1. NbMnSb (P4/nmm): WC density of states within about 0.2 eV of the Fermi energy 0.838 states/eV per atom